1. AuAlBr₄ (#166): PBE+D3(BJ) density of states N(E) averaged over approximately E_F ± 0.2 eV 0.930 states/eV per atom
2. YP2 (P6/mmm): r2SCAN meta-GGA density of states N(E) averaged over approximately E_F ± 0.2 eV 0.362 states/eV per atom, average Fermi velocity 10.30 10⁵ m/s